Calculated properties

Compound; Symmetry; Case; Functional; Remark; Result
YAlSi2; P-3m1; -; DFT (PBEsol); -; formation energy from the elements -0.50 eV/atom
Ti6Co7; R-3m; (10-11) surface, 8.1 Å film; r2SCAN meta-GGA; doubtful; "avg. NN distance r_NN 2.463 Å; vertical distance between the film's topmost and bottommost nuclei 7.481 Å; shortest interatomic contact 2.316 Å"
YMnPdSi2; -; (100) film, about 8 Å thick, with Re for the outermost Mn; HSE06 hybrid DFT; doubtful; vacuum work function 4.43 eV
LiCaAs; P4/nmm; As_Li^×, relative to the pure elements, supercell of 24 atoms; HSE06 hybrid DFT; doubtful: it includes the strain energy of another functional's geometry; ΔE_f 2.91 eV
Pt3Ni2Au; P4/mmm; -; PBEsol+SOC; -; magnetic moment per atom 0.28 μ_B/atom
ScHfGe4; Amm2; (010) surface plane, film thickness 5.7 Å; DFT (PBEsol); doubtful: the cells may differ in a second way, such as a distortion that only some of them made, so their differences needn't come from the stated change; surface formation energy 1.80 J m⁻²
HfZr2C3; I4/mmm; -; MS-PBEl; -; density of states within about 0.2 eV of the Fermi energy 0.131 states/eV per atom
IrCo; R-3m; (10-11) surface plane, film thickness 9.1 Å; DFT (PBEsol); doubtful: this method may have relaxed the cell to another structure than the given one; magnetic moment per atom 0.86 μ_B/atom
BeZn3Se4; I-42m; (100) surface plane, film thickness 11.0 Å; HSEsol; -; E_vac − E_CBM 4.76 eV
Ta4VGe3; I4/mcm; (101) surface plane, film thickness 11.1 Å; r2SCAN meta-GGA; -; surface formation energy 2.02 J m⁻²
Ir3Zn; P-6m2; -; MACE-MPA-0 (machine-learned potential); -; bulk modulus K 293 GPa
ordered SrZn2In0.5Al1.5; C222; Li_Zn (site 2 of 3), 1 out of 12; DFT (PBEsol); doubtful; ΔE_sub 0.41 eV
Na2SVO4F3; P-1; v_V^× (site 1 of 2), calculated in a cell of 44 atoms; r2SCAN+rVV10; -; "total spin magnetic moment of the cell 3 μ_B; largest local spin magnetic moment μ_spin 0.845 μ_B"
V3B2; P4/mbm; F_B, 1 out of 12; AM05; -; density of states within about 0.4 eV of the Fermi energy 0.423 states/eV per atom
Cd4HgZnTe6; R3; Bi_Te (next to 4 Cd), 1 out of 12; r2SCAN+D4; doubtful: the moment doesn't fit the electron count, so bands are partly filled on this k-mesh; "total spin magnetic moment of the cell 0.550 μ_B; largest local spin magnetic moment μ_spin 0.135 μ_B"
K3F2Br; Immm; (100) surface, 12.8 Å film; rev-vdW-DF2; -; E_vac − E_CBM 1.75 eV